Simulation summary

1. HfSnO4 in Cmmm, -0.75% biaxial strain in the (100) plane: r²SCAN strain normal to the (100) plane 0.328 %
2. Ta9Sn2Pb in C2/m, -2.4% biaxial strain in the (100) plane: GGA-PBEsol (remark: doubtful: the result may have an error that comes from the set-up or the analysis) strain normal to the (100) plane 4.159 %